DFT results

Within r2SCAN ΔSCF on r2SCAN+rVV10 geometries, a surface Ir atom (bonded to 2 H, O and 9 Ir, and to C of the adsorbate; 0.9 Å below the adsorbate-free surface's top heavy atom) beside reacted Ta(NMe2)5 (split into C10H28N5Ta (on Ir and O) and 2 × H (on Ir)) on 0.25 ML O(fcc)/Ir(111)-(2×2) (0.98 nm⁻² coverage) (remark: its lab check passed, but had no case like this; other products may be lower) is found to have a BE(Ir 4f7/2) relative to the Fermi edge with single-line experimental calibration of 60.81 eV, a ΔBE(Ir 4f7/2) vs. the substrate peak of 0.00 eV, an initial-state part of BE(Ir 4f7/2) − BE(substrate Ir 4f7/2) of -0.18 eV and a final-state contribution to the Ir 4f7/2 core-level shift relative to the substrate peak of 0.18 eV. Within HSE06 on r2SCAN geometries, an In atom (neighbours O at 2.04, 2.05, 2.08 and 2.10 Å; nearest metal Zn at 3.05 Å; 2.53 Å from the defect) at an O vacancy (charge +1; the missing O was bonded to 4 In; nearest metals In at 1.9 Å, In at 2.1 Å, In at 2.5 Å, Zn at 2.9 Å and In at 2.9 Å) in a-InZnO (In:Zn = 1:2) (remark: a learned potential made the glass; it may ionize in a larger cell; this form is never the stable one in HSE06) is found to have a s contribution to the local spin moment in the PAW sphere of 0.002 electrons, a p spin population ρ$_{p}$ inside the atom's PAW sphere of -0.001 electrons and a d component of the site-projected spin magnetisation (PAW sphere) of 0.001 electrons. CO2 adsorbed on amorphous InGaZnO4 with 6.9 OH per nm² (coverage 0.86 per nm², reacted: CHO3 (with OH from the surface, on In and Zn)) was studied in r2SCAN+rVV10 (remark: not checked against measurements; one small patch, and a learned potential made the glass; the surface is metastable, as it has a lower form; other products may be lower), where its reaction energy for chemisorption from the gas, with reaction at the surface (negative = exothermic) equals -1.06 eV. Within CCSD(T)//ωB97X-D3(BJ), the BBr$_{2}$ + F channel of gas-phase BFBr$_{2}$ dissociation (remark: not checked against measurements) is found to have a bond cleavage energy at 0 K of 7.00 eV. The reaction OH* + AcOH → OAc* + H2O (AcOH = acetic acid) on amorphous HfO$_{2}$ film surface with an areal OH density of 6.7/nm² (1.19 nm² slab cell, gas phase at 10 Pa) was studied in transition-state theory on ωB97M-V//r2SCAN+rVV10 (remark: r2SCAN+rVV10 missed its lab check on sticking probabilities; one patch of a glass that a learned potential made; with estimated vibrations), where its E$_{a}$(from adsorbed state, 250 °C) in the Arrhenius rate law equals 0.27 eV, its log10(k/s⁻¹) from the adsorbed state at 250 °C equals 10.6, its log10(k_−1/s⁻¹) for the reverse step at 250 °C equals 12.5 and its log10 of the reactive sticking coefficient at 250 °C equals 0.0. The Ta-O pair (Ta on Cu's site and interstitial O) in Cu in Fm-3m (108-site supercell, 1.91 Å apart, sharing 4 host neighbours, O beside 5 Cu) was studied in r2SCAN, where its excess relaxation volume of the pair over the two separated defects combined equals 0.6 Å³, its greatest distance moved by a host atom equals 0.24 Å, its Ta Bader charge equals 1.40 e, its nearest Ta–Cu separation equals 2.56 Å, its off-centre shift of tantalum relative to its lattice site equals 0.09 Å and its O Bader charge equals -1.17 e. Within HISS, an oxygen vacancy near the a-Al$_{2}$O$_{3}$/β-Ga$_{2}$O$_{3}$(-201) interface (within a-Al$_{2}$O$_{3}$, 1.9 Å beyond interface 2, first shell of 3 Al) (remark: one site in one model; one charge is only metastable; a lower structure may be missing; the same calculation in HSE06 missed its lab check) is found to have a Fermi-level position of the +2/+1 charge-state crossover above the β-Ga$_{2}$O$_{3}$ VBM of 6.02 eV and a Fermi-level position of the +2/0 charge-state crossover above the β-Ga$_{2}$O$_{3}$ VBM of 5.43 eV. gaseous Zr(OMe)4(CO) (name: carbonyltetramethoxozirconium) was studied in ωB97M-V//ωB97X-D3(BJ), where its C 2p contribution to the orbital occupied by the extra electron at the optimized anion geometry equals 50 %, its O 2p contribution to the orbital occupied by the extra electron at the optimized anion geometry equals 27 %, its Zr 4d contribution to the orbital occupied by the extra electron at the optimized anion geometry equals 17 %, its residual weight of the relaxed anion's extra-electron orbital after projecting out the occupied free-atom shells equals 4 % and its root-mean-square radius of the excess electron's orbital at the optimized anion geometry equals 1.7 Å.